Computed values

a bilayer with CaFI on top of HfSSe was studied in HSE06 with r2SCAN's spin-orbit shift, where its calculated energy gap of HfSSe equals 1.41 eV and its calculated energy gap of CaFI equals 5.25 eV.